First-principles data

When orthorhombic Hf3Cu4Si4 in Immm is calculated with r2SCAN, the L* is 75, the CIE a* is -1, the yellowness (b*) is 4 and the C* is 4.
We ran r2SCAN on cubic ScAlF6 in Fm-3m and found that its electric field gradient (EFG) Vzz at scandium nuclei is 0.00 ×10²¹ V/m², its electric field gradient (EFG) Vzz at aluminum nuclei is 0.00 ×10²¹ V/m², its electric field gradient (EFG) Vzz at fluorine nuclei is 9.30 ×10²¹ V/m² and its asymmetry parameter of the electric field gradient at F is 0.00.
When orthorhombic Cr3Co5 in Cmmm is calculated with r2SCAN, the mean interband ε″ (800–2500 nm) is 51.
When NbO2I in Pnma is calculated with r²SCAN+rVV10, the rate of change of the band gap with pressure is -60.4 meV/GPa, the theoretical band gap volume deformation potential is 2.10 eV and the modulus of hydrostatic compression is 34.8 GPa.
When hexagonal ordered Sr0.5Ca0.5GaSi in P6_3/mmc is calculated with r2SCAN, the real part of the relative permittivity at 633 nm is 13 and the imaginary part of the dielectric function at 633 nm is 10.
When CsInI4 in P21/c is calculated with r²SCAN + spin-orbit coupling, the r2SCAN-calculated gap including spin-orbit effects is 2.43 eV.
We ran r²SCAN+U on trigonal LaCoSeO6 in P312 and found that its Pugh ratio (K/G) is 2.48, its longitudinal sound velocity vL is 6.70 km/s, its shear-wave speed cs is 3.43 km/s, its mean sound velocity vm is 3.84 km/s, its θ_Debye is 499 K and its minimum phonon thermal conductivity is 1.4 W/m-K.
When MgCr2Pd9 in P4/mmm is calculated with r2SCAN, the plasma energy is 3.41 eV, the √⟨v_F²⟩ is 2.44 ×10⁵ m/s, the ρ0λ product is 12.3 ×10⁻¹⁶ Ω m², the minimum plasma frequency is 2.66 eV, the plasma frequency along the direction where it is highest is 3.73 eV and the ρ0λ along the best axis is 10.8 ×10⁻¹⁶ Ω m².